Calculated properties

HfCl4 on NH2-functionalized α-cristobalite SiO2(101) (4.9 NH2 per nm²) (undissociated, 0.61 molecules/nm²) was studied in ωB97M-V//r²SCAN+rVV10 (remark: not checked against measurements; the surface is metastable, as it has a lower form), where its adsorption energy (negative if bound) equals -1.85 eV. SOCl2/Si(100)-(2×1)-Cl (one Cl bonded to each dimer atom) (undissociated, 0.85 molecules/nm²) was studied in RPBE-D3//r²SCAN+rVV10 (remark: not checked against measurements; at best metastable, as a reacted form is lower in r2SCAN+rVV10), where its adsorption energy (negative if bound) equals -0.25 eV. PhEt adsorbed on hydroxylated α-Al2O3(0001), with 15.3 bridging OH per nm² (undissociated, 0.73 molecules/nm²) was studied in ωB97M-V//r²SCAN+rVV10 (remark: not checked against measurements), where its adsorption energy (negative if bound) equals -0.75 eV. Within HSE06-D3//r²SCAN+rVV10, SiMe3(NHSiMe3) adsorbed on fluorinated monoclinic HfO2(-111), with 18.3 F per nm² (coverage 0.76 per nm², intact) (remark: not checked against measurements; the surface is metastable, as it has a lower form; a bond of the surface opens) is found to have an adsorption energy (negative if bound) of -0.92 eV.